Relaxed structures from a DFT study of B on Zn's site in MgZn3Se4 (P-43m)

They can include metastable forms and reference structures, such as a clean host or a free molecule. Learned potentials proposed many of the starting structures, and made any amorphous part.

A periodic cell (BMg12Se48Zn35, charge +1), relaxed in r2SCAN:
96
Lattice="5.7376 11.4751 5.7376 5.7376 5.7376 -11.4751 -5.7376 11.4751 -5.7376" pbc="T T T"
Se 1.264 18.881 -15.565
Zn 2.815 17.261 -14.278
Se 4.216 24.381 -12.959
Se 1.454 15.732 -12.939
Zn 2.935 8.575 -11.452
Mg 0.018 11.475 -11.475
Zn 2.88 14.34 -11.467
Zn -2.846 14.359 -11.498
Mg 0.032 17.259 -11.508
Zn 2.82 20.042 -11.505
Mg 5.726 22.95 -11.484
Mg 5.717 5.79 -11.445
Se 1.514 12.908 -9.989
Se 7.192 12.975 -10.011
Se -1.442 15.773 -10.042
Se 4.267 15.764 -10.011
Se 1.457 18.695 -9.99
Se 4.234 21.467 -10.048
Se 4.486 9.852 -9.827
Zn 2.944 5.799 -8.67
Zn -0.014 8.63 -8.594
B 5.744 8.629 -8.606
Zn -2.881 11.491 -8.6
Zn 2.927 11.462 -8.551
Zn 0.005 14.342 -8.604
Zn 5.742 14.385 -8.6
Zn 2.882 17.227 -8.593
Zn 0.008 20.099 -8.57
Zn 5.749 20.099 -8.605
Zn 2.868 22.943 -8.624
Zn 5.737 25.797 -8.616
Se 4.493 7.411 -7.385
Se 7.003 9.846 -7.388
Se 1.47 10.031 -7.204
Se -1.52 12.98 -7.168
Se 4.284 12.979 -7.195
Se 1.469 15.757 -7.205
Se 7.217 15.77 -7.205
Se 4.275 18.711 -7.199
Se 1.486 21.492 -7.197
Se 7.264 21.48 -7.174
Se 4.274 24.406 -7.216
Mg 0.032 5.754 -5.767
Zn 2.924 8.687 -5.77
Mg 5.722 11.462 -5.769
Zn 8.6 14.345 -5.754
Zn -2.88 8.63 -5.727
Mg -0.018 11.505 -5.724
Zn -2.91 14.426 -5.711
Zn 2.874 14.384 -5.717
Mg 0.01 17.237 -5.734
Mg 5.75 17.24 -5.741
Zn 2.876 20.095 -5.713
Se 1.514 7.249 -4.329
Se 4.293 10.028 -4.254
Se 7.209 12.929 -4.303
Se 1.474 12.966 -4.272
Se 10.023 15.739 -4.282
Se -1.466 15.753 -4.258
Se 4.29 15.779 -4.264
Se 7.22 18.721 -4.259
Se 4.272 21.507 -4.254
Se -1.523 10.067 -4.249
Se 1.466 18.702 -4.246
Zn -2.853 5.739 -2.876
Zn 2.886 5.763 -2.902
Zn 0.001 8.63 -2.888
Zn 2.883 11.513 -2.862
Zn 0.026 14.366 -2.861
Zn 5.78 14.377 -2.886
Zn 2.882 17.238 -2.859
Zn -0.023 20.091 -2.851
Se 1.468 4.294 -1.5
Se -1.449 7.197 -1.459
Se 4.266 7.215 -1.467
Se 1.475 10.028 -1.482
Se -1.47 12.97 -1.475
Se 4.305 12.976 -1.478
Se 1.48 15.764 -1.468
Se 7.287 15.807 -1.507
Se 4.272 18.71 -1.453
Se 1.444 21.519 -1.436
Mg 0.031 5.724 0.019
Zn 2.873 8.631 -0.009
Mg 0.007 11.488 -0.001
Mg 5.747 11.489 -0.003
Zn 2.888 14.363 -0.009
Se 7.226 12.965 1.448
Se 4.29 15.771 1.447
Se 4.272 10.02 1.466
Se 1.476 12.971 1.456
Se 1.47 18.675 1.461
Zn 2.817 5.72 2.811
Zn 2.865 11.485 2.846
Zn 5.747 14.358 2.827
Se 4.29 12.958 4.243

A periodic cell (BMg12Se48Zn35, atomic moments summing to 0.5 μB), relaxed in r2SCAN:
96
Lattice="5.7376 11.4751 5.7376 5.7376 5.7376 -11.4751 -5.7376 11.4751 -5.7376" pbc="T T T"
Se 1.473 18.709 -15.723
Zn 0.025 14.357 -14.346
Se 1.507 15.76 -12.973
Se 4.227 24.369 -12.967
Se 4.319 12.897 -12.891
Mg 0.058 17.293 -11.554
Mg 0.021 11.469 -11.492
Zn -2.83 14.363 -11.494
Zn 2.888 14.35 -11.498
Zn 2.834 20.01 -11.515
Zn 2.942 8.562 -11.416
Mg 5.796 11.402 -11.409
Se -1.421 15.803 -10.074
Se 1.49 12.945 -10.03
Se 4.283 15.755 -10.014
Se 1.467 18.69 -9.98
Se 4.247 21.457 -10.049
Se 4.384 9.941 -9.761
Zn 2.96 5.798 -8.676
Zn 0.013 14.361 -8.653
Zn -0.003 8.634 -8.575
Zn 2.866 11.521 -8.563
Zn 5.755 14.376 -8.596
Zn 2.893 17.214 -8.599
Zn 0.008 20.1 -8.569
Zn 5.768 20.105 -8.606
Zn 2.875 22.947 -8.636
B 5.153 9.23 -7.991
Se 4.38 7.462 -7.285
Se 7.02 9.88 -7.34
Se -1.437 12.944 -7.258
Se 1.465 10.036 -7.19
Se 4.276 12.997 -7.193
Se 1.471 15.754 -7.22
Se 7.239 15.765 -7.205
Se 4.297 18.694 -7.211
Se 1.496 21.493 -7.199
Se 7.279 21.465 -7.165
Se 4.285 24.411 -7.229
Mg 0.037 5.729 -5.757
Mg 5.702 11.436 -5.788
Zn 2.866 8.668 -5.704
Mg -5.618 11.495 -5.721
Mg -0.014 11.493 -5.727
Zn -2.871 14.238 -5.725
Zn 8.614 14.333 -5.739
Zn 2.874 14.386 -5.724
Mg -0.004 17.206 -5.747
Mg 5.763 17.228 -5.74
Zn 2.887 20.075 -5.734
Se 1.496 7.202 -4.28
Se -1.432 9.958 -4.272
Se 7.194 12.921 -4.302
Se 1.476 12.967 -4.268
Se -1.474 15.729 -4.295
Se 4.296 15.768 -4.264
Se 10.051 15.753 -4.304
Se 1.472 18.671 -4.284
Se 4.286 21.48 -4.281
Se 4.282 10.026 -4.227
Se 7.216 18.708 -4.249
Zn -2.867 11.499 -2.982
Zn 0.037 2.885 -2.861
Zn -2.831 5.742 -2.854
Zn 2.886 5.729 -2.884
Zn 0.024 8.571 -2.856
Zn 2.883 11.512 -2.853
Zn -0.006 14.357 -2.869
Zn 5.788 14.37 -2.881
Zn 2.869 17.216 -2.874
Zn -0.012 20.051 -2.876
Zn 2.874 22.942 -2.883
Se 1.515 4.258 -1.464
Se 4.266 7.208 -1.467
Se 1.481 10.017 -1.472
Se -1.467 12.93 -1.49
Se 4.306 12.976 -1.468
Se 1.482 15.745 -1.469
Se 7.291 15.798 -1.508
Se 4.288 18.667 -1.475
Se 1.483 21.446 -1.499
Zn 2.881 8.623 -0.006
Mg 0.016 11.49 -0.003
Mg 5.763 11.489 0
Zn 2.893 14.358 0.004
Mg -0.003 17.207 -0.009
Zn 2.883 20.066 -0.008
Se 1.473 7.227 1.468
Se 4.289 10.015 1.466
Se 1.494 12.956 1.473
Se 7.237 12.968 1.452
Se 4.302 15.754 1.469
Se 1.482 18.663 1.471
Zn 2.835 5.694 2.798
Zn 2.913 11.5 2.881
Se 4.328 12.947 4.29

A periodic cell (BMg6Se24Zn17, charge +1), relaxed in HSE06:
48
Lattice="-5.7376 -5.7376 5.7376 -5.7376 5.7376 5.7376 -5.7376 0 -11.4751" pbc="T T T"
Se -7.006 1.692 -7.387
Mg -5.733 0.07 -5.768
Zn -8.558 2.953 -5.752
Mg -11.5 -5.668 -5.689
Zn -8.668 -2.786 -5.708
Mg -11.439 -0.033 -5.701
Se -7.205 -1.426 -4.294
Se -9.983 1.503 -4.306
Se -10.221 -4.048 -4.075
Se -12.734 -1.634 -4.072
B -11.484 -2.841 -2.857
Zn -8.671 -0.029 -2.915
Zn -2.88 0.006 -2.858
Zn -11.482 2.872 -2.86
Zn -14.298 -0.03 -2.807
Zn -5.785 2.88 -2.799
Se -10.235 -1.632 -1.644
Se -7.212 -4.244 -1.463
Se -4.276 -1.472 -1.465
Se -7.278 1.42 -1.462
Se -15.762 -1.425 -1.423
Se -12.983 1.5 -1.414
Se -10.035 4.27 -1.439
Zn -8.675 -2.91 -0.021
Mg -11.527 -0.03 -0.013
Mg -5.751 -0.001 0
Zn -8.622 2.853 0.029
Se -7.249 -1.485 1.422
Se -10.053 -4.243 1.505
Se -12.993 -1.404 1.534
Se -10.027 1.417 1.456
Se -4.283 1.491 1.483
Se -7.221 4.264 1.488
Zn -5.711 -2.858 2.817
Zn -2.809 0.062 2.807
Zn -11.468 2.871 2.844
Zn -8.616 -0.034 2.879
Zn -14.425 0.065 2.946
Zn -5.763 2.871 2.915
Se -4.239 -1.406 4.223
Se -7.182 -4.24 4.254
Se -9.986 -1.484 4.335
Se -7.2 1.414 4.304
Zn -8.608 2.852 5.726
Zn -8.559 -2.907 5.78
Mg -11.485 0 5.76
Se -9.954 1.423 7.218
Se -7.195 4.268 7.196

A periodic cell (BMg6Se24Zn17, net moment 1 μB), relaxed in HSE06:
48
Lattice="-5.7376 -5.7376 5.7376 -5.7376 5.7376 5.7376 -5.7376 0 -11.4751" pbc="T T T"
Zn -8.549 0.049 -8.659
Se -7.083 1.711 -7.308
Se -9.947 -1.42 -7.222
Mg -5.698 0.077 -5.803
Mg -11.383 -5.668 -5.694
Zn -8.632 -2.932 -5.714
Mg -11.436 -0.069 -5.674
Zn -8.589 2.92 -5.73
Se -7.185 -1.423 -4.347
Se -10.009 1.493 -4.291
Se -10.029 -4.192 -4.222
Se -12.828 -1.556 -4.027
Zn -8.657 -0.05 -2.956
Zn -5.742 -2.848 -2.911
Zn -2.833 -0.004 -2.852
Zn -11.468 2.903 -2.867
Zn -14.355 0.021 -2.83
Zn -5.745 2.836 -2.801
B -12.041 -2.274 -2.28
Se -10.204 -1.605 -1.616
Se -7.192 -4.265 -1.492
Se -4.257 -1.476 -1.476
Se -7.271 1.397 -1.471
Se -12.93 1.497 -1.486
Se -9.985 4.295 -1.483
Mg -11.537 -0.067 -0.061
Zn -8.658 -2.943 -0.048
Mg -5.751 -0.026 -0.012
Zn -8.642 2.846 0
Se -7.264 -1.487 1.418
Se -10.048 1.421 1.44
Se -10.006 -4.275 1.504
Se -12.918 -1.491 1.518
Se -4.294 1.46 1.474
Se -7.208 4.237 1.473
Zn -14.37 0.054 2.777
Zn -5.722 -2.817 2.851
Zn -8.639 -0.026 2.865
Zn -5.762 2.842 2.915
Se -7.159 -4.249 4.275
Se -9.968 -1.505 4.343
Se -7.206 1.389 4.315
Se -4.288 4.271 4.275
Mg -11.485 -0.004 5.744
Zn -8.592 2.863 5.737
Zn -8.543 -2.929 5.809
Se -10.007 1.472 7.206
Se -7.176 4.298 7.175

A periodic cell (BMg6Se24Zn17, charge -1), relaxed in HSE06 with forces of up to 0.11 eV/Å left:
48
Lattice="-5.7376 -5.7376 5.7376 -5.7376 5.7376 5.7376 -5.7376 0 -11.4751" pbc="T T T"
Se -7.162 1.744 -7.315
Mg -5.756 0.125 -5.841
Mg -11.433 -5.576 -5.695
Zn -8.698 -2.859 -5.693
Zn -8.69 2.852 -5.69
Se -12.45 -1.982 -4.384
Se -7.218 -1.365 -4.331
Se -9.97 -4.233 -4.197
Se -10.087 1.472 -4.243
Zn -5.776 -2.809 -2.91
Zn -8.726 -0.059 -2.901
Zn -2.838 -0.001 -2.893
Zn -11.502 2.969 -2.883
Zn -5.744 2.843 -2.826
B -12.274 -2.084 -2.317
Zn -13.688 -0.62 -2.042
Se -10.246 -1.597 -1.618
Se -7.194 -4.254 -1.489
Se -4.28 -1.435 -1.495
Se -7.294 1.425 -1.487
Se -9.994 4.34 -1.485
Se -12.92 1.614 -1.417
Zn -8.696 -2.909 -0.083
Mg -11.488 0 -0.053
Mg -5.788 -0.007 -0.027
Zn -8.656 2.879 -0.014
Se -7.289 -1.468 1.404
Se -1.472 -1.388 1.417
Se -4.33 1.479 1.445
Se -7.203 4.276 1.414
Se -10.024 -4.276 1.468
Se -12.901 -1.512 1.465
Se -10.041 1.468 1.468
Zn -5.676 -2.854 2.76
Zn -14.301 0.022 2.767
Zn -2.847 0.085 2.825
Zn -8.639 -0.01 2.874
Zn -5.8 2.857 2.875
Se -7.194 -4.233 4.197
Se -4.257 -1.376 4.235
Se -10.013 -1.474 4.327
Se -7.255 1.455 4.305
Se -4.399 4.245 4.343
Zn -8.581 -2.907 5.775
Mg -5.78 -0.031 5.777
Mg -11.412 0.11 5.795
Zn -8.698 2.861 5.795
Se -9.9 1.418 7.306

A periodic cell (BMg6Se24Zn17, charge -3), relaxed in HSE06 with forces of up to 0.11 eV/Å left:
48
Lattice="-5.7376 -5.7376 5.7376 -5.7376 5.7376 5.7376 -5.7376 0 -11.4751" pbc="T T T"
Se -7.381 1.747 -7.314
Se -10.011 -1.401 -7.11
Mg -5.72 0.301 -5.875
Mg -11.553 -5.511 -5.579
Zn -8.621 -2.833 -5.603
Zn -8.861 2.81 -5.613
Mg -11.509 -0.038 -5.541
Se -12.518 -2.14 -4.528
Se -7.07 -1.343 -4.379
Se -9.924 -4.259 -4.172
Se -10.017 1.368 -4.07
Zn -2.97 0.055 -2.983
Zn -11.492 2.896 -2.892
B -12.559 -2.068 -2.47
Zn -8.254 -0.546 -2.299
Zn -13.916 -0.584 -2.075
Se -10.626 -1.722 -1.824
Se -4.299 -1.455 -1.502
Se -7.149 1.637 -1.548
Se -10.041 4.369 -1.488
Se -12.949 1.598 -1.384
Zn -8.169 -2.257 -0.578
Mg -11.436 -0.052 -0.148
Mg -5.923 -0.034 -0.087
Zn -8.61 2.929 -0.084
Se -9.863 -4.114 1.297
Se -12.926 -1.501 1.372
Se -9.927 1.406 1.373
Se -4.423 1.459 1.422
Se -7.232 4.295 1.448
Se -1.543 -1.379 1.514
Se -7.104 -1.485 1.625
Zn -11.371 -2.85 2.723
Zn -11.431 2.849 2.732
Zn -14.263 -0.025 2.777
Zn -5.617 -2.931 2.931
Zn -8.55 0 2.903
Zn -2.982 0.086 2.886
Zn -5.835 2.856 2.905
Se -7.275 -4.301 4.198
Se -12.822 1.409 4.191
Se -10.021 -1.426 4.263
Se -7.238 1.457 4.393
Se -4.581 4.262 4.464
Zn -8.699 -2.909 5.711
Mg -11.407 0.08 5.815
Zn -8.707 2.884 5.828
Se -9.873 1.371 7.347

A periodic cell (BMg6Se24Zn17, charge -2, net moment 1 μB), relaxed in HSE06 with forces of up to 0.11 eV/Å left:
48
Lattice="-5.7376 -5.7376 5.7376 -5.7376 5.7376 5.7376 -5.7376 0 -11.4751" pbc="T T T"
Se -7.37 1.851 -7.324
Se -10.002 -1.397 -7.124
Mg -5.717 0.281 -5.957
Zn -8.614 -2.817 -5.577
Mg -11.56 -0.062 -5.612
Zn -8.839 2.87 -5.6
Mg -11.545 -5.479 -5.524
Se -12.483 -2.099 -4.437
Se -7.06 -1.292 -4.377
Se -9.913 -4.216 -4.121
Se -10.101 1.405 -4.129
Zn -2.861 -0.038 -2.917
Zn -8.49 -0.012 -2.812
Zn -11.523 2.958 -2.818
B -12.863 -1.965 -2.47
Zn -14.177 -0.368 -2.285
Se -9.721 -1.617 -1.575
Se -4.251 -1.493 -1.471
Se -7.141 1.557 -1.479
Se -9.975 4.366 -1.5
Se -12.95 1.618 -1.368
Mg -11.723 -0.503 -0.64
Zn -8.406 -2.812 -0.011
Mg -5.738 0.008 -0.035
Zn -8.7 2.832 -0.013
Se -10.111 1.318 1.283
Se -9.914 -4.237 1.4
Se -12.913 -1.53 1.408
Se -7.219 4.244 1.41
Se -7.07 -1.456 1.548
Se -1.547 -1.363 1.533
Se -4.353 1.539 1.459
Zn -11.391 2.852 2.718
Zn -11.4 -2.856 2.804
Zn -14.209 0.032 2.783
Zn -8.645 0.048 2.778
Zn -5.594 -2.92 2.907
Zn -2.959 0.126 2.916
Zn -5.845 2.869 2.934
Se -7.228 -4.288 4.195
Se -9.981 -1.445 4.243
Se -12.78 1.459 4.247
Se -7.27 1.415 4.333
Se -4.633 4.262 4.534
Zn -8.611 -2.871 5.704
Mg -11.374 0.023 5.799
Zn -8.647 2.841 5.846
Se -9.851 1.315 7.368

A periodic cell (BMg6Se24Zn17, charge +1), relaxed in DD-RSH-CAM with forces of up to 0.12 eV/Å left:
48
Lattice="-5.7376 -5.7376 5.7376 -5.7376 5.7376 5.7376 -5.7376 0 -11.4751" pbc="T T T"
Zn -8.545 0.065 -8.664
Se -6.998 1.694 -7.39
Mg -5.735 0.075 -5.773
Zn -8.557 2.948 -5.755
Mg -11.499 -5.663 -5.684
Zn -8.669 -2.791 -5.705
Mg -11.439 -0.04 -5.696
Se -7.197 -1.415 -4.307
Se -9.989 1.494 -4.315
Se -12.925 4.277 -4.284
Se -10.229 -4.048 -4.073
Se -12.725 -1.636 -4.07
B -11.483 -2.841 -2.857
Zn -8.672 -0.033 -2.912
Zn -2.88 0.01 -2.858
Zn -11.482 2.869 -2.86
Zn -14.297 -0.032 -2.81
Zn -5.787 2.882 -2.798
Se -10.244 -1.634 -1.646
Se -7.203 -4.251 -1.456
Se -4.284 -1.465 -1.458
Se -7.272 1.411 -1.455
Se -15.77 -1.414 -1.411
Se -12.978 1.492 -1.406
Se -10.043 4.279 -1.433
Zn -8.677 -2.907 -0.025
Mg -11.526 -0.036 -0.018
Mg -5.751 0 0
Zn -8.622 2.854 0.029
Se -7.242 -1.479 1.413
Se -10.037 1.405 1.444
Se -10.063 -4.248 1.497
Se -12.988 -1.397 1.525
Se -4.292 1.485 1.477
Se -7.213 4.271 1.481
Zn -5.709 -2.856 2.817
Zn -11.469 2.872 2.84
Zn -8.616 -0.034 2.88
Zn -14.425 0.068 2.943
Zn -5.763 2.872 2.919
Se -4.243 -1.399 4.231
Se -7.173 -4.245 4.262
Se -9.993 -1.478 4.344
Se -7.191 1.401 4.316
Zn -8.607 2.853 5.726
Zn -8.557 -2.904 5.784
Mg -11.484 0 5.76
Se -9.96 1.414 7.211

A periodic cell (BMg6Se24Zn17, net moment 1 μB), relaxed in DD-RSH-CAM:
48
Lattice="-5.7376 -5.7376 5.7376 -5.7376 5.7376 5.7376 -5.7376 0 -11.4751" pbc="T T T"
Zn -8.546 0.053 -8.657
Se -7.067 1.705 -7.317
Se -9.95 -1.412 -7.215
Mg -5.697 0.081 -5.809
Mg -11.382 -5.663 -5.69
Zn -8.638 -2.933 -5.707
Mg -11.435 -0.075 -5.67
Zn -8.584 2.918 -5.736
Se -7.176 -1.412 -4.362
Se -10.013 1.485 -4.301
Se -10.059 -4.179 -4.21
Se -12.811 -1.564 -4.034
Zn -8.659 -0.055 -2.955
Zn -5.744 -2.847 -2.914
Zn -2.832 -0.002 -2.852
Zn -11.466 2.904 -2.869
Zn -14.349 0.014 -2.833
Zn -5.745 2.836 -2.797
B -12.047 -2.265 -2.271
Se -10.211 -1.605 -1.616
Se -7.183 -4.275 -1.486
Se -4.265 -1.47 -1.47
Se -7.267 1.386 -1.465
Se -12.924 1.492 -1.477
Se -9.99 4.305 -1.477
Zn -8.661 -2.941 -0.054
Mg -11.535 -0.069 -0.062
Mg -5.751 -0.027 -0.012
Zn -8.642 2.846 0
Se -7.259 -1.482 1.408
Se -1.432 -1.431 1.429
Se -10.057 1.411 1.431
Se -10.015 -4.28 1.496
Se -12.911 -1.483 1.513
Se -4.303 1.452 1.466
Se -7.201 4.243 1.466
Zn -14.375 0.062 2.775
Zn -5.721 -2.815 2.852
Zn -8.64 -0.027 2.865
Zn -5.765 2.84 2.917
Se -7.151 -4.256 4.282
Se -7.197 1.374 4.327
Se -4.298 4.279 4.282
Se -9.972 -1.5 4.354
Mg -11.484 -0.005 5.744
Zn -8.591 2.862 5.738
Zn -8.539 -2.929 5.813
Se -10.013 1.462 7.201

A periodic cell (BMg6Se24Zn17, charge -1), relaxed in DD-RSH-CAM with forces of up to 0.14 eV/Å left:
48
Lattice="-5.7376 -5.7376 5.7376 -5.7376 5.7376 5.7376 -5.7376 0 -11.4751" pbc="T T T"
Se -7.134 1.751 -7.321
Mg -5.751 0.131 -5.847
Mg -11.434 -5.574 -5.696
Zn -8.712 -2.854 -5.693
Zn -8.683 2.852 -5.705
Se -12.457 -1.957 -4.361
Se -7.209 -1.358 -4.352
Se -9.982 -4.241 -4.192
Se -10.089 1.466 -4.25
Zn -5.774 -2.808 -2.921
Zn -8.728 -0.069 -2.904
Zn -2.843 -0.007 -2.888
Zn -11.507 2.971 -2.891
Zn -5.754 2.848 -2.822
B -12.276 -2.073 -2.301
Zn -13.724 -0.586 -2.093
Se -10.262 -1.598 -1.618
Se -7.168 -4.255 -1.474
Se -4.285 -1.446 -1.477
Se -7.297 1.415 -1.482
Se -10.005 4.341 -1.483
Se -12.907 1.616 -1.4
Zn -8.701 -2.907 -0.091
Mg -11.49 -0.005 -0.057
Mg -5.788 -0.009 -0.032
Zn -8.656 2.881 -0.015
Se -7.269 -1.477 1.392
Se -1.471 -1.376 1.406
Se -4.341 1.468 1.44
Se -7.197 4.279 1.415
Se -10.034 -4.277 1.467
Se -12.902 -1.502 1.45
Se -10.043 1.454 1.455
Zn -5.667 -2.862 2.772
Zn -14.296 0.025 2.78
Zn -2.831 0.101 2.828
Zn -8.636 -0.022 2.87
Zn -5.8 2.855 2.879
Se -7.195 -4.239 4.209
Se -4.258 -1.356 4.232
Se -10.021 -1.469 4.335
Se -7.248 1.435 4.306
Se -4.411 4.255 4.346
Zn -8.583 -2.9 5.786
Mg -5.78 -0.032 5.78
Mg -11.407 0.1 5.805
Zn -8.686 2.846 5.802
Se -9.89 1.388 7.316

A periodic cell (BMg6Se24Zn17, charge -2, net moment 1 μB), relaxed in DD-RSH-CAM with forces of up to 0.15 eV/Å left:
48
Lattice="-5.7376 -5.7376 5.7376 -5.7376 5.7376 5.7376 -5.7376 0 -11.4751" pbc="T T T"
Se -7.346 1.856 -7.326
Se -9.997 -1.392 -7.125
Mg -5.712 0.294 -5.971
Zn -8.618 -2.812 -5.566
Mg -11.558 -0.066 -5.615
Zn -8.831 2.871 -5.61
Mg -11.55 -5.486 -5.517
Se -12.479 -2.077 -4.417
Se -7.039 -1.273 -4.396
Se -9.929 -4.229 -4.122
Se -10.111 1.401 -4.138
Zn -2.866 -0.039 -2.909
Zn -8.494 -0.016 -2.822
Zn -11.528 2.957 -2.817
B -12.857 -1.957 -2.453
Zn -14.207 -0.349 -2.315
Se -9.733 -1.614 -1.569
Se -4.262 -1.499 -1.467
Se -7.136 1.54 -1.472
Se -9.982 4.375 -1.499
Se -12.956 1.612 -1.363
Mg -11.726 -0.499 -0.646
Zn -8.408 -2.822 -0.01
Mg -5.732 0.008 -0.037
Zn -8.702 2.832 -0.021
Se -10.113 1.303 1.267
Se -9.927 -4.242 1.401
Se -12.907 -1.519 1.394
Se -7.221 4.246 1.409
Se -7.057 -1.453 1.534
Se -1.551 -1.362 1.535
Se -4.357 1.536 1.454
Zn -11.394 2.848 2.705
Zn -11.408 -2.85 2.807
Zn -14.205 0.033 2.789
Zn -8.641 0.041 2.775
Zn -5.59 -2.925 2.913
Zn -2.951 0.136 2.921
Zn -5.843 2.872 2.935
Se -7.22 -4.292 4.209
Se -9.987 -1.436 4.252
Se -12.757 1.446 4.262
Se -7.263 1.408 4.338
Se -4.642 4.271 4.542
Zn -8.606 -2.864 5.712
Mg -11.375 0.011 5.806
Zn -8.642 2.836 5.847
Se -9.849 1.294 7.368

A periodic cell (BMg6Se24Zn17, charge -3), relaxed in DD-RSH-CAM:
48
Lattice="-5.7376 -5.7376 5.7376 -5.7376 5.7376 5.7376 -5.7376 0 -11.4751" pbc="T T T"
Se -7.36 1.751 -7.331
Se -10.009 -1.389 -7.112
Mg -5.716 0.312 -5.896
Mg -11.554 -5.524 -5.578
Zn -8.628 -2.818 -5.592
Zn -8.847 2.799 -5.621
Mg -11.506 -0.044 -5.535
Se -12.533 -2.117 -4.509
Se -7.057 -1.315 -4.393
Se -9.935 -4.271 -4.176
Se -10.008 1.349 -4.066
Zn -2.975 0.058 -2.983
Zn -11.492 2.888 -2.89
B -12.555 -2.058 -2.457
Zn -8.276 -0.529 -2.316
Zn -13.944 -0.557 -2.102
Se -10.634 -1.721 -1.815
Se -7.135 1.645 -1.554
Se -4.312 -1.454 -1.493
Se -10.05 4.371 -1.493
Se -12.945 1.598 -1.365
Zn -8.203 -2.287 -0.552
Mg -11.433 -0.05 -0.154
Mg -5.943 -0.042 -0.1
Zn -8.61 2.934 -0.092
Se -9.864 -4.102 1.275
Se -12.929 -1.481 1.347
Se -9.921 1.394 1.365
Se -4.44 1.447 1.412
Se -7.228 4.295 1.447
Se -1.538 -1.383 1.509
Se -7.076 -1.493 1.623
Zn -11.369 -2.826 2.713
Zn -11.44 2.853 2.727
Zn -14.26 -0.024 2.79
Zn -5.605 -2.948 2.947
Zn -8.54 -0.009 2.903
Zn -2.975 0.093 2.881
Zn -5.837 2.853 2.907
Se -7.273 -4.315 4.216
Se -12.801 1.401 4.209
Se -10.027 -1.413 4.276
Se -7.225 1.443 4.403
Se -4.585 4.261 4.475
Zn -8.704 -2.908 5.717
Mg -11.406 0.068 5.825
Zn -8.701 2.878 5.827
Se -9.863 1.343 7.351

A periodic cell (BMg6Se24Zn17, atomic moments summing to 0.5 μB), relaxed in r2SCAN:
48
Lattice="-5.7376 -5.7376 5.7376 -5.7376 5.7376 5.7376 -5.7376 0 -11.4751" pbc="T T T"
Se -7.096 1.704 -7.292
Se -9.95 -1.427 -7.224
Mg -5.7 0.068 -5.794
Mg -11.383 -5.679 -5.696
Zn -8.63 -2.929 -5.717
Mg -11.437 -0.067 -5.674
Zn -8.607 2.919 -5.713
Se -7.19 -1.437 -4.328
Se -10.017 1.497 -4.279
Se -10.012 -4.199 -4.234
Se -12.834 -1.561 -4.031
Zn -8.661 -0.042 -2.946
Zn -2.835 -0.006 -2.851
Zn -11.479 2.908 -2.857
Zn -14.348 0.015 -2.821
Zn -5.743 2.833 -2.803
B -12.059 -2.264 -2.26
Se -10.196 -1.606 -1.605
Se -7.191 -4.275 -1.494
Se -4.261 -1.478 -1.481
Se -7.27 1.4 -1.469
Se -12.923 1.495 -1.478
Se -9.982 4.291 -1.48
Zn -8.651 -2.953 -0.048
Mg -11.532 -0.07 -0.046
Mg -5.752 -0.03 -0.012
Zn -8.635 2.844 -0.008
Se -7.267 -1.488 1.42
Se -10.043 1.424 1.432
Se -10.003 -4.277 1.506
Se -12.92 -1.495 1.527
Se -4.298 1.461 1.47
Se -7.216 4.24 1.47
Zn -5.721 -2.826 2.848
Zn -2.813 0.049 2.812
Zn -14.368 0.051 2.778
Zn -11.472 2.874 2.829
Zn -8.638 -0.017 2.86
Zn -5.772 2.846 2.905
Se -7.158 -4.257 4.277
Se -9.975 -1.502 4.334
Se -7.215 1.4 4.307
Se -4.291 4.262 4.269
Mg -11.484 -0.009 5.746
Zn -8.602 2.865 5.739
Zn -8.555 -2.934 5.797
Se -10.008 1.464 7.208
Se -7.179 4.292 7.176
